Computed values

At the r2SCAN meta-GGA level, C interstitial near SiO2 on polar-face 4H-SiC (3.3 Å into the amorphous SiO2 from interface 1, the Si face, (0001), of 4H-SiC against SiO2, bonded to 1 O + 1 Si at charge +2, bonded to 1 O + 2 Si at charge -2) (remark: one site in one model; shallow levels aren't counted; includes a wider rearrangement of the stack) shows an equilibrium defect charge at EF − EV = 0, referenced to the 4H-SiC valence band of 1 e and a defect charge state with the Fermi level at the conduction band edge of 4H-SiC of -1 e.